Calculated properties

[RPA@r²SCAN] NiB (Pnma): ΔE (vs. Cmcm phase) = 6.18 meV/atom
[HSEsol] ZrSi (Fm-3m) (remark: doubtful: it includes the strain energy of another functional's geometry): ΔE (vs. Cmcm phase) = 281.5 meV/atom